Computed values

We ran r2SCAN on NiBe2 [P63/mmc] and found that its mass per unit volume is 5.14 g/cm3, its formation energy with respect to competing phases is 32 meV/atom, its energy of cohesion is 4.40 eV/atom and its DOS at the Fermi level is 0.34 per eV per atom.